First-principles data

When C trapped at a vacancy of B in TaB2 [P6/mmm] (C next to 3 B) is calculated with r²SCAN+rVV10 on rescaled r²SCAN geometries (remark: not checked against measurements; the real crystal is probably full of vacancies, unlike this ideal one), the binding energy of interstitial C to the vacancy (positive if they attract, without zero-point energy) is 2.29 eV and the binding energy of interstitial C to the vacancy (positive if they attract, with zero-point energy from r2SCAN) is 2.35 eV.